Simulation summary

Task: estimate the HSE06 result for a (10-11)-oriented surface of trigonal Ag2Cr2TiSe6 in P-31m (8.3 Å film).
Answer: calculated VBM–CBM gap 1.0 eV

Task: estimate the HSE06 result for tin at the silicon position in orthorhombic Pt3Si in Pnma (1 in 8).
Answer: ΔE_sub 1.4 eV